Computed values

Calculations on a neutral S vacancy (next to 1 Ca, 1 Sr and 2 Y) in SrCaY4S8 (space group R3m) (28-atom cell) with HSE06 hybrid DFT yield a calculated widest band gap in the vicinity of the Fermi level of 2.441 eV and a calculated energy gap between occupied and unoccupied states of 0.775 eV.
With DFT (PBEsol), we obtain for the (010) face of Cd3Mg2S2Se3 (space group Cm, No. 8) (slab thickness = 8.4 Å) an ionization energy of 6.06 eV.
With HISS, we obtain for the (010) face of AlNi2P (space group P21/c, No. 14) (slab thickness = 5.4 Å) (remark: doubtful: it includes the strain energy of another functional's geometry) an E_surf of 1.59 J m⁻².
Calculations on TaTi5N6 (space group C2/m, No. 12) with r2SCAN meta-GGA yield a lattice parameter a of 5.221 Å, a length of lattice vector b of 9.050 Å and a unit-cell parameter c of 5.222 Å.
When VMg2O4 (Fd-3m) is measured, a = 8.391 Å (spinel, quenched from 850 C) and the density is 3.66 g/cm³ (spinel, X-ray density). Calculations on VMg2O4 (space group Fd-3m, No. 227) with r2SCAN meta-GGA yield a lattice parameter a of 8.322 Å, a density of 3.770 g/cm³, a mean nearest-neighbour distance of 1.891 Å and an average distance from Mg to its 6 nearest neighbors of 2.071 Å.
Calculations on N_In⁰ (site 1 of 6) in In6NP5 (space group P3m1, No. 156) (36-atom supercell, referenced to the pure elements) with SevenNet-l3i5 (machine-learned potential) yield an E_f of 2.94 eV.
With HSE06 hybrid DFT, we obtain for the (001) surface of SrOsO3 (space group C2/m) (16.4 Å film) a calculated band gap Eg of 0.45 eV.
Calculations on the (101) surface of Sc4Co (space group I4/m) (8.9 Å film) with DFT (PBEsol) yield a mean nearest-neighbour distance of 2.479 Å, a slab thickness between the outermost nuclei of 8.153 Å and a closest atom–atom distance of 2.255 Å.
Calculations on In15HfPt24 (space group P-6m2, No. 187) with DFT (PBEsol) yield a density of electronic states g(E) within roughly 0.4 eV on either side of the Fermi level of 0.243 states/eV per atom.
With DFT (PBEsol), we obtain for Cu3Ag7 (space group P4/mmm, No. 123) a volume per atom of 15.1 Å^3/atom.
Calculations on V_Zn⁰ (site 1 of 5) in Zn5HgCdTe7 (space group R3m, No. 160) (42-atom supercell, referenced to the pure elements) with MACE-MPA-0 (machine-learned potential) yield an E_f of 1.80 eV.
With HSE06 hybrid DFT, we obtain for a neutral O vacancy (site 2 of 5) in BaUSi2O8 (space group Cmcm) (24-atom cell) (remark: doubtful: differences from other cells or methods may come from unequal k-meshes, smearings or other settings) a max. atomic spin moment ms of 1.280 μ_B.
Calculations on Pt_Ni in GaZnNi2Sc4 (space group R-3m, No. 166) (substitution level 1/8) with HSE12 yield a density of electronic states g(E) within roughly 0.4 eV on either side of the Fermi level of 0.445 states/eV per atom.
With HSE06 hybrid DFT, we obtain for In_Nb in Pd2Nb (space group Immm, No. 71) (substitution level 1/9) (remark: doubtful: the cell isn't fully relaxed) a density of electronic states g(E) within roughly 0.4 eV on either side of the Fermi level of 0.505 states/eV per atom.
Calculations on Au_Zr⁰ in Al3AuPt2Zr3 (space group P31m, No. 157) (54-atom supercell, referenced to the pure elements) with PET-OMAD-S (machine-learned potential) yield an E_f of 1.68 eV.
Calculations on Ir2Ti2Lu (space group Fmmm, No. 69) with SevenNet-0 (machine-learned potential) (remark: doubtful: it relaxed to a cell whose proportions differ from the given one's by over 8%) yield a modulus of rigidity (Hill average) of 31.37 GPa, a Young's modulus E in the Hill approximation of 87.49 GPa, an elastic constant C11 of 163.3 GPa, an elastic constant C12 of 127.6 GPa, an elastic constant C13 of 113.6 GPa and an elastic constant C33 of 214.9 GPa.
Calculations on the (10-10) face of NiRh2 (space group P-3m1, No. 164) (slab thickness = 9.1 Å) with r2SCAN meta-GGA yield a density of electronic states g(E) within roughly 0.2 eV on either side of the Fermi level of 1.286 states/eV per atom, a spin polarization near the Fermi level of -16.59 % and a max. atomic spin moment ms of 0.950 μ_B.
With r2SCAN meta-GGA, we obtain for Pt_Be in wurtzite-derived BeSiN2 (substitution level 1/8) a ΔE_sub of 7.82 eV.
With r2SCAN meta-GGA, we obtain for SrBa2B2O6 (space group C2/m, No. 12) a calculated band gap Eg of 4.24 eV.
With HSE06 hybrid DFT, we obtain for Sb substituting for Te (site 2 of 4) in a sheet of TaMoTe4 (1 in 24) (remark: doubtful) a work function φ of 5.12 eV.
Calculations on a sheet of VCl3 (space group R-3, No. 148) (2 layers thick) with vdW-DF2 yield a density of electronic states g(E) within roughly 0.2 eV on either side of the Fermi level of 0.970 states/eV per atom, a spin polarization near the Fermi level of 100 % and a max. atomic spin moment ms of 1.881 μ_B.
With DFT (PBEsol), we obtain for Cd_Fe in FeLa2LiO6 (space group R-3, No. 148) (substitution level 1/4) (remark: not the ground state) a total spin moment per cell of 10 μ_B and a max. atomic spin moment ms of 2.214 μ_B.
With vdW-DF3-opt2, we obtain for CdPb2SeTe2 (space group C2/m, No. 12) (remark: doubtful: it includes the strain energy of another functional's geometry) a formation energy of -0.39 eV atom⁻¹.
With HSE06 hybrid DFT, we obtain for Mn_Cd in stannite-type CdCu2GeTe4 (substitution level 1/5) a calculated widest band gap in the vicinity of the Fermi level of 0.752 eV, a calculated energy gap between occupied and unoccupied states of 0.752 eV, a total spin moment per cell of 5 μ_B and a max. atomic spin moment ms of 4.637 μ_B.